Simulation summary

Crystal  Symmetry  Method  Remark  Enthalpy of formation [eV/atom]
ZnInGaSe3Te  P1  DFT (PBEsol)  -  -0.51
half-Heusler VCoSn  -  DFT (r2SCAN)  -  -0.11
orthorhombic LiCaZn4Ga2Al2  #21  DFT-LDA  -  -0.15
tetragonal Fe4RuIrAl6  #139  SevenNet-l3i5 (machine-learned potential)  -  -0.54
monoclinic Sn2Se2S  #6  hybrid DFT (HSE06)  doubtful: it includes the strain energy of another functional's geometry  -0.34
LiTiZnGa  Pmmm  DFT (PBEsol)  -  -0.31
rhombohedral Ba2ZnCuAl6  #166  OFR2  doubtful: it includes the strain energy of another functional's geometry  -0.13
trigonal CaLaAuCu  #156  hybrid DFT (HSE06)  -  -0.36